Simulation summary

[r²SCAN] YScGa4 intermetallic (Immm): position of the reflectivity dip = 500 nm, reflectivity at the dip = 44 %
[r²SCAN] Ti2N2S (P63/mmc): onset of interband transitions = 1.10 eV, solar absorptance αs (opaque) = 61 %, visible light transmission (VLT) through a 10 nm film = 32 %, hyperbolic window width = 0.00 eV, average interband ε₂ between 800 and 2500 nm = 0.94
[r²SCAN] Y2RuGe (yttrium ruthenium germanide) (Amm2): electric field gradient Vzz at Ru = -7.71 ×10²¹ V/m², (Vxx − Vyy)/Vzz at the Ru site = 0.64, size of the Ru NMR quadrupolar coupling CQ = 85.8 MHz, Ru NQR frequency ν_NQR (highest line) = 24.1 MHz, electric field gradient Vzz at Ge = 1.24 ×10²¹ V/m², (Vxx − Vyy)/Vzz at the Ge site = 0.81
[r²SCAN] MgRu5Al6 intermetallic (Immm): average net Bader charge per Mg atom = 1.57 e, average net Bader charge per Ru atom = -2.53 e, average net Bader charge per Al atom = 1.84 e
[r²SCAN] K3Tl3PtO8 (potassium thallium platinum oxide) (R-3m): in-plane (ab) hole effective mass = 1.5 m_0, c-axis hole effective mass = 7.6 m_0
[r²SCAN] La2Pd3InSi4 (lanthanum palladium indium silicide) (P-4m2): imaginary part of the interband dielectric function at 3 eV = 14, imaginary part of the interband dielectric function at 5 eV = 7.8
[HSE06] C6H6CeNO8S (P-1): calculated energy band gap = 2.82 eV
[r²SCAN] InNbO3 (indium niobium oxide) (R-3): electron eff. mass (ab plane) = 1.6 m_0, me* along c = 1.4 m_0